Computed values

CdI$_2$Cl (space group C2, No. 5) was studied in HSE06 (remark: doubtful: the cell and its end members may not have kept one structure), where its mixing enthalpy with respect to C2 CdI$_3$ and C2 CdCl$_3$ equals 38.52 meV per atom.